With r2SCAN, we obtain for Ca2ThTe3S (Amm2, No. 38) an average electronic part of the relative permittivity of 5.840 and an isotropically averaged refractive index n(λ → ∞) of 2.417.

With r²SCAN+D3(BJ)-ATM, we obtain for Zn2SiO4-III (Pnma) (-1% biaxial strain in the (010) plane) an average electronic part of the relative permittivity of 3.011 and an isotropically averaged refractive index n(λ → ∞) of 1.735. Measurements on unstrained Zn2SiO4 (willemite, R-3) find a refractive index of 1.691 (at 589 nm).

Calculations on MgCd2ZnSe4 (R3m, No. 160) with PBEsol (remark: doubtful) yield an average electronic part of the relative permittivity of 6.886 and an isotropically averaged refractive index n(λ → ∞) of 2.624.

Calculations on MgZn4Te2Se3 (Cm, No. 8) with PBEsol (remark: doubtful) yield an average electronic part of the relative permittivity of 7.482 and an isotropically averaged refractive index n(λ → ∞) of 2.735.

With r²SCAN+D3(BJ), we obtain for Lu3AlC2F4 (Cm) (on the lattice of Lu3ScC2F4) an average electronic part of the relative permittivity of 4.835 and an isotropically averaged refractive index n(λ → ∞) of 2.199.

With PBEsol, we obtain for KRhS2 (P-3m1, No. 164) (remark: doubtful) an average electronic part of the relative permittivity of 9.868 and an isotropically averaged refractive index n(λ → ∞) of 3.141.

With r2SCAN, we obtain for Ga3BP4 (R3m) (+2% uniaxial strain along [0001], other dimensions held) (remark: doubtful) an average electronic part of the relative permittivity of 9.685 and an isotropically averaged refractive index n(λ → ∞) of 3.112.

Calculations on Ba2LaNbO6 (I4/m, No. 87) with PBEsol yield an average electronic part of the relative permittivity of 4.944, an isotropically averaged refractive index n(λ → ∞) of 2.224 and a double refraction (ne − no) of 0.041.

Calculations on Sr5Se2S2Te (Cm, No. 8) with PBEsol yield an average electronic part of the relative permittivity of 5.375 and an isotropically averaged refractive index n(λ → ∞) of 2.318.

Calculations on PbB2S4 (I422, No. 97) with PBEsol yield an average electronic part of the relative permittivity of 8.006, an isotropically averaged refractive index n(λ → ∞) of 2.829 and a double refraction (ne − no) of -0.094.

With PBEsol, we obtain for Fr2RbK3H6 (Cm, No. 8) an average electronic part of the relative permittivity of 3.258 and an isotropically averaged refractive index n(λ → ∞) of 1.805.

With r2SCAN, we obtain for Li2PbGeS3Se (Cm, No. 8) ((010)-plane biaxial strain: +1%) an average electronic part of the relative permittivity of 6.829 and an isotropically averaged refractive index n(λ → ∞) of 2.613.

Calculations on Ba4AlGa3O10 (Fmm2, No. 42) with PBEsol (remark: doubtful) yield an average electronic part of the relative permittivity of 4.568 and an isotropically averaged refractive index n(λ → ∞) of 2.137.

With GAM, we obtain for CaMgTl2BrCl5 (P1, No. 1) an average electronic part of the relative permittivity of 3.546 and an isotropically averaged refractive index n(λ → ∞) of 1.883.

With r²SCAN+D3(BJ), we obtain for KNa2PO3S (Cm, No. 8) an average electronic part of the relative permittivity of 2.644 and an isotropically averaged refractive index n(λ → ∞) of 1.626.

Calculations on KTl2TaO4 (Cm, No. 8) ((001)-plane biaxial strain: -1%) with AK13 yield an average electronic part of the relative permittivity of 3.505 and an isotropically averaged refractive index n(λ → ∞) of 1.872.